Calculated properties

Crystal	Case	Method	Remark	Average high-frequency dielectric constant ε∞
monoclinic (P21/c) Hf0.5Zr0.5O2 with Gd on 12.5% of the cation sites, Ti on 6.25% of the cation sites and compensating vacancies on 3.12% of the O sites	stress-free, one quasi-random Hf13Zr13Gd4Ti2O62 cell	r2SCAN+rVV10	not checked against measurements	4.71
Hf0.5Zr0.5O2:Ce (Pca2₁, Ce on 18.8% of cation sites)	fully relaxed Hf13Zr13Ce6O64 supercell, one special quasi-random structure	r2SCAN	not checked against measurements	5.27
tetragonal ZrO2 (P42/nmc) whose cation sites are 6.25% Al and 6.25% Sc and whose O sites are 3.12% vacant for charge compensation	fully relaxed Zr28Al2Sc2O62 supercell, one special quasi-random structure	r2SCAN	not checked against measurements; the tetragonal cell is distorted, and is tetragonal only on average	4.89
HfO2:Te (Pca2₁, Te on 12.5% of cation sites)	fully relaxed Hf28Te4O64 supercell, one special quasi-random structure	r2SCAN	not checked against measurements	4.97
P42/nmc Hf0.5Zr0.5O2 containing 3.12% uncompensated V_O per O site	film constrained in plane to the (001) net of the polar phase, biaxially strained by 0%, own lowest-energy orientation, alloy modeled by one Hf16Zr16O62 SQS	LDA	not checked against measurements	5.91
tetragonal Hf0.5Zr0.5O2:La,Ta (P42/nmc, 12.5% La and 12.5% Ta relative to all cations)	fully relaxed Hf12Zr12La4Ta4O64 supercell, one special quasi-random structure	PBEsol	not checked against measurements; the tetragonal cell is distorted, and is tetragonal only on average	5.38
Pca2_1 HfO2:(La,Ge) with 12.5% La and 6.25% Ge on the cation sublattice and 3.12% charge-compensating V_O on the O sublattice	fully relaxed Hf26La4Ge2O62 supercell, one special quasi-random structure	r2SCAN+rVV10	not checked against measurements; the polar phase is strongly distorted; the cell is held, and may deform if free	4.61
Pca2_1 HfO2:Mo with 12.5% Mo and 6.25% charge-compensating vacancies, both on the cation sublattice	fully relaxed Hf26Mo4O64 supercell, one special quasi-random structure	r2SCAN+rVV10	not checked against measurements	4.99
anion-doped polar o-Hf0.5Zr0.5O2 with 6.25% of the anion sites occupied by N and 3.12% of the O sites vacant as charge compensation	fully relaxed Hf16Zr16O58N4 supercell, one special quasi-random structure	r2SCAN+rVV10	not checked against measurements	5.09
Pca2_1 ZrO2:(Al,Si) with 12.5% Al and 6.25% Si on the cation sublattice and 3.12% charge-compensating V_O on the O sublattice	fully relaxed Zr26Al4Si2O62 supercell, one special quasi-random structure	r2SCAN+rVV10	not checked against measurements; the polar phase is strongly distorted; the cell is held, and may deform if free	4.69
monoclinic P21/c ZrO2 with 6.25% cation-site Dy doping and 1.56% of O sites vacant for charge compensation	fully relaxed Zr30Dy2O63 supercell, one special quasi-random structure	PBEsol	not checked against measurements	5.20
tetragonal (P42/nmc) HfO2 with Lu on 6.25% of the cation sites and Ta on 6.25% of the cation sites	stress-free, one quasi-random Hf28Lu2Ta2O64 cell	HSE06	not checked against measurements; the tetragonal cell is distorted, and is tetragonal only on average	4.42
monoclinic P21/c ZrO2 with 12.5% cation-site La doping and 3.12% of O sites vacant for charge compensation	fully relaxed Zr28La4O62 supercell, one special quasi-random structure	r2SCAN+rVV10	not checked against measurements	4.78
tetragonal (P42/nmc) HfO2 with Si on 6.25% of the cation sites	clamped to the polar phase's (111) plane at -2% biaxial strain, in its own lowest orientation, one quasi-random Hf30Si2O64 cell	r2SCAN+rVV10	not checked against measurements; the tetragonal cell is distorted, and is tetragonal only on average	4.59
Nd-doped, O-deficient tetragonal ZrO2 (P42/nmc) with Nd on 6.25% of cation sites and compensating vacancies on 1.56% of O sites	fully relaxed Zr30Nd2O63 supercell, one special quasi-random structure	HSE06	not checked against measurements; the cell is held, and may deform if free	4.68
Ba-doped, O-deficient tetragonal Hf0.5Zr0.5O2 (P42/nmc) with Ba on 3.12% of cation sites and compensating vacancies on 1.56% of O sites	film constrained in plane to the (111) net of the polar phase, biaxially strained by 0%, own lowest-energy orientation, alloy modeled by one Zr16Hf15BaO63 SQS	r2SCAN	not checked against measurements; the tetragonal cell is distorted, and is tetragonal only on average	4.87
m-Hf0.5Zr0.5O2 (space group P21/c) with substitutional Al at 3.12% of cation sites and F at 1.56% of anion sites	fully relaxed Zr16Hf15AlO63F supercell, one special quasi-random structure	r2SCAN	not checked against measurements	4.63
Pca2_1 Hf0.5Zr0.5O2:(Al,Gd) with 6.25% Al and 6.25% Gd on the cation sublattice and 3.12% charge-compensating V_O on the O sublattice	fully relaxed Hf14Zr14Al2Gd2O62 supercell, one special quasi-random structure	r2SCAN	not checked against measurements	4.72
tetragonal (P42/nmc) Hf0.25Zr0.75O2 with uncompensated vacancies on 3.12% of the O sites	stress-free, one quasi-random Zr24Hf8O62 cell	HSE06	not checked against measurements	5.05
tetragonal Hf0.5Zr0.5O2 (P42/nmc) whose cation sites are 12.5% Gd and 6.25% Ce and whose O sites are 3.12% vacant for charge compensation	fully relaxed Hf13Zr13Gd4Ce2O62 supercell, one special quasi-random structure	HSE06	not checked against measurements; the tetragonal cell is distorted, and is tetragonal only on average; nearer to cubic than to tetragonal	4.56
Hf0.5Zr0.5O2:Ti (25 cat%) in the monoclinic P21/c phase	fully relaxed Hf12Zr12Ti8O64 supercell, one special quasi-random structure	LDA	not checked against measurements	5.69
tetragonal (P42/nmc) Hf0.5Zr0.5O2 with Gd on 6.25% of the cation sites and compensating vacancies on 1.56% of the O sites	clamped to the polar phase's (111) plane at +3% biaxial strain, in its own lowest orientation, one quasi-random Hf15Zr15Gd2O63 cell	LDA	not checked against measurements; the tetragonal cell is distorted, and is tetragonal only on average	5.25
polar orthorhombic (Pca21) ZrO2 with Mn on 6.25% of the cation sites and compensating vacancies on 3.12% of the O sites	stress-free, one quasi-random Zr30Mn2O62 cell	LDA	not checked against measurements	5.56
tetragonal (P42/nmc) ZrO2 with Mg on 3.12% of the cation sites and compensating vacancies on 1.56% of the O sites	clamped to the polar phase's (001) plane at -2% biaxial strain, in its own lowest orientation, one quasi-random Zr31MgO63 cell	r2SCAN+rVV10	not checked against measurements	5.05